First-principles data

Q: What does r²SCAN give for ZnCu₄ (C2/m, monoclinic)?
A: The per-atom electron population of the occupied Cu(3d) states is 9.8, the DOS-weighted average of E − EF over occupied Cu 3d states is -3.14 eV, the per-atom electron population of the occupied Zn(3d) states is 10 and the DOS-weighted average of E − EF over occupied Zn 3d states is -7.80 eV.

Q: What does r²SCAN give for Y2Mg3Zn2 (C2/m)?
A: The cell volume per atom is 23.1 Å3/atom.

Q: What does r2SCAN+U give for GaNiFrF₆ (Imma, orthorhombic)?
A: The principal component of the electric field gradient at the francium site is 2.27 ×10²¹ V/m², the quadrupole asymmetry parameter for francium is 0.12, the principal component of the electric field gradient at the nickel site is -3.91 ×10²¹ V/m², the quadrupole asymmetry parameter for nickel is 0.04, the magnitude of the Ni quadrupole coupling constant is 15.3 MHz and the highest NQR transition frequency for Ni is 7.66 MHz.

Q: What does r²SCAN give for ZnNi₂Sr (R3m, rhombohedral)?
A: The ratio of absorption cross-section to particle volume for a small sphere suspended in water at wavelengths of 400 to 700 nm is 17 μm²/μm³ and the ratio of absorption cross-section to particle volume for a small sphere suspended in water at wavelengths of 700 to 1350 nm is 6.6 μm²/μm³.

Q: What does r2SCAN+rVV10 give for CsK2Ag2Cl7 (I4/mmm)?
A: The spectral width of the indefinite-permittivity range is 0.32 eV and the absorptive part ε2 of the interband dielectric function averaged from 800 to 2500 nm is 6.8.

Q: What does r²SCAN give for Zr₂ScP (Cmcm, orthorhombic)?
A: The magnitude of the Zr quadrupole coupling constant is 6.52 MHz, the highest NQR transition frequency for Zr is 1.87 MHz, the principal component of the electric field gradient at the phosphorus site is -1.81 ×10²¹ V/m² and the quadrupole asymmetry parameter for phosphorus is 0.99.

Task: estimate the r2SCAN+rVV10 result for Cs3KZn2Br8 (P-3m1).
Answer: magnitude of the Zn quadrupole coupling constant 9.73 MHz and highest NQR transition frequency for Zn 2.92 MHz

Q: What does r²SCAN give for Ca2Co2Ga (Immm)?
A: The net magnetic moment μ is 0.00 μB per atom.

Task: estimate the r2SCAN+rVV10 result for PuCaNa₂Cl₈ (P2/m, monoclinic).
Answer: effective hole mass 22° away from the [101] direction 9.0 m0 and effective hole mass 19° away from the [101̄] direction 14 m0

Q: What does r²SCAN give for Ti2NiIr (Fm-3m)?
A: The unscreened Drude plasma energy is 4.37 eV, the lowest bulk plasmon energy is 12.53 eV, the solar-weighted absorptance of an optically thick sample is 43 %, the visible light transmittance of a 10 nm film is 28 % and the absorptive part ε2 of the interband dielectric function averaged from 800 to 2500 nm is 44.

Task: estimate the r²SCAN result for Sr2ZnGe2O7 (P-421m).
Answer: elastic stiffness C11 140 GPa, elastic stiffness C12 71.1 GPa, elastic stiffness C13 53.9 GPa, elastic stiffness C33 142 GPa, elastic stiffness C44 32.8 GPa and elastic stiffness C66 48.4 GPa

Task: estimate the r²SCAN result for Pt₆GdCe (P4/mmm, tetragonal).
Answer: per-atom electron population of the occupied Gd(4f) states 7.1, DOS-weighted average of E − EF over occupied Gd 4f states -4.27 eV, per-atom electron population of the occupied Pt(5d) states 8.9 and DOS-weighted average of E − EF over occupied Pt 5d states -3.11 eV

Q: What does r²SCAN give for Ga₅Pd₂Y₄ (P2/m, monoclinic)?
A: The shear modulus G is 34.5 GPa, the modulus of elasticity is 90.3 GPa, the transverse contraction ratio is 0.31, the calculated density is 6.53 g cm⁻³, the K is 76.2 GPa and the Ranganathan–Ostoja-Starzewski anisotropy index is 0.67.

Q: What does r²SCAN give for NaAsTeO₆ (P3̄1c, trigonal)?
A: The first-neighbor distance r(As–O) is 1.85 Å, the first-neighbor distance r(Te–O) is 1.93 Å and the first-neighbor distance r(Na–O) is 2.42 Å.

Q: What does r²SCAN give for SnCu₂ (Fd3̄m, cubic)?
A: The first-neighbor distance r(Cu–Cu) is 2.53 Å and the first-neighbor distance r(Cu–Sn) is 2.97 Å.

Task: estimate the r2SCAN+rVV10 result for Sc5SbTe5 (C2/m).
Answer: bulk modulus B0 58 GPa

Task: estimate the r²SCAN result for Zn₆AuCo (P4/mmm, tetragonal).
Answer: N(EF) with SOC 0.24 per eV per atom

Q: What does r²SCAN give for Sc3Co2Al (P4/mmm)?
A: The lightness (L*) is 75, the redness (a*) is -2, the CIE 1976 b* coordinate is -4 and the chroma (C*ab) is 5.

Q: What does r2SCAN+rVV10 give for C₅H₄N₂O₂ (Pnma, orthorhombic)?
A: The first-neighbor distance r(H–O) is 1.04 Å, the first-neighbor distance r(C–H) is 1.08 Å, the first-neighbor distance r(C–O) is 1.22 Å and the first-neighbor distance r(C–N) is 1.33 Å.

Q: What does r²SCAN give for KSrCu2F8 (I-4)?
A: The first-neighbor distance r(Cu–F) is 1.76 Å, the first-neighbor distance r(Sr–F) is 2.44 Å and the first-neighbor distance r(K–F) is 2.69 Å.

Task: estimate the r²SCAN result for BiSnNb₆ (Pm3̄, cubic).
Answer: niobium 4d density of states at the Fermi energy per eV per niobium atom 1.32, tin 5s density of states at the Fermi energy per eV per tin atom 0.033, tin 5p density of states at the Fermi energy per eV per tin atom 0.26, bismuth 6s density of states at the Fermi energy per eV per bismuth atom 0.021 and bismuth 6p density of states at the Fermi energy per eV per bismuth atom 0.14

Q: What does r²SCAN give for ScCuEuSeS₂ (Cmcm, orthorhombic)?
A: The magnitude of the Cu quadrupole coupling constant is 10.0 MHz, the highest NQR transition frequency for Cu is 5.23 MHz, the principal component of the electric field gradient at the scandium site is 1.04 ×10²¹ V/m², the quadrupole asymmetry parameter for scandium is 0.56, the magnitude of the Sc quadrupole coupling constant is 5.54 MHz and the highest NQR transition frequency for Sc is 1.15 MHz.

Q: What does r²SCAN give for RhSrCsO₃ (C2/m, monoclinic)?
A: The strontium 4d density of states at the Fermi energy per eV per strontium atom is 0.052, the rhodium 4d density of states at the Fermi energy per eV per rhodium atom is 1.00 and the oxygen 2p density of states at the Fermi energy per eV per oxygen atom is 0.24.

Q: What does r²SCAN give for In₃PtIrY₃ (P6̄, hexagonal)?
A: The ΔHf is -0.88 eV per atom.